First-principles data

Rb2KNbO4 (#121)
functional: hybrid DFT (HSE06)
calculated band gap: 4.69 eV